Calculated properties

monoclinic In5BN6 in Cm by GFN1-xTB (tight binding) → lowest optical phonon at the zone centre (negative if imaginary) -513.7 cm⁻¹
tetragonal yttrium oxytelluride in I4/mmm by PBEsol → lowest optical phonon at the zone centre (negative if imaginary) 72.31 cm⁻¹